DFT results

* Co-Au-Cu-Sn compound Co2AuCuSn4 (space group P-3m1), (10-10) face, slab thickness = 3.5 Å: HISS (remark: doubtful) magnetic moment 0.48 μB/atom
* zirconium molybdenum selenide (ZrMoSe4) (space group Cm): rVV10 atomic volume 23.3 Å3/atom
* UNi4In (space group F-43m): LDA+SOC (remark: doubtful) highest spin moment of any atom 0.039 μB
* Fe-Ir compound Fe2Ir (space group Cmcm), (001) face, slab thickness = 4.0 Å: HSE06 hybrid DFT (remark: not the ground state) density of states within about 0.2 eV of the Fermi energy 0.499 states/eV per atom, spin polarization near E_F -26.75 %, highest spin moment of any atom 3.364 μB
* copper bismuth sulfide (CuBiS2) (space group Fdd2), (100) face, slab thickness = 9.5 Å: DFT (PBEsol) mean NN distance 2.351 angstrom, slab thickness d between the centres of the outermost atoms 8.273 angstrom, minimum distance between any two atoms 2.232 angstrom
* nickel vanadium sulfide (NiV2S4) (space group C2/m), (001) face, slab thickness = 15.6 Å: r2SCAN meta-GGA vacuum work function 5.36 eV
* Zr-Au-Cu compound Zr3Au3Cu2 (space group P-62m): SevenNet-l3i5 (machine-learned potential) (remark: doubtful: it relaxed to a cell whose proportions differ from the given one's by over 8%) polycrystalline shear modulus in the Voigt-Reuss-Hill approximation 33.75 GPa, Young's modulus (Voigt–Reuss–Hill average) 92.49 GPa, stiffness matrix element C11 165.9 GPa, stiffness matrix element C12 104.0 GPa, stiffness matrix element C13 100.8 GPa, stiffness matrix element C33 135.6 GPa
* SrAlSiH, (11-20) film, about 8 Å thick: HISS electron affinity 3.34 eV
* Cd3 S3 Te1 Zn1 (space group R3m), Cl dopant on a Te site (ClTe), on 1 of 4 sublattice sites: PET-OMAD-S+D3(BJ) (machine-learned potential) substitutional energy -0.72 eV
* C3 Si2 W1 (space group P3m1), neutral C monovacancy (VC) (next to 4 Si), 24-site supercell: r2SCAN meta-GGA density of states within about 0.4 eV of the Fermi energy 0.309 states/eV per atom
* Ge1 Sc1 Te4 (space group Cmc21): rev-vdW-DF2 atomic volume 29.2 Å3/atom
* Ni4Cu3Al7 (space group Amm2): GAM density of states within about 0.4 eV of the Fermi energy 0.273 states/eV per atom
* niobium tin sulfide (NbSn2S6), Al dopant on a Sn site (AlSn) in a sheet, on 1 of 8 sublattice sites: DFT-LDA density of states within about 0.4 eV of the Fermi energy 0.249 states/eV per atom
* tantalum iridium oxide (TaIrO4) (space group C2/m), neutral Ta monovacancy (VTa), 48-site supercell: HSE06 hybrid DFT calculated maximum bandgap in the neighbourhood of the Fermi energy 0.707 eV, calculated gap between the highest occupied and lowest unoccupied levels 0.707 eV, total magnetic moment per cell 3 μB, highest spin moment of any atom 0.940 μB
* Sb3AsTe3 (space group C2/m): DFT-LDA density of states within about 0.4 eV of the Fermi energy 0.189 states/eV per atom
* Ge2 Se1 Te1 (space group R3m), nanosheet, 1 monolayer: vdW-DF-cx (remark: doubtful) electron affinity 3.32 eV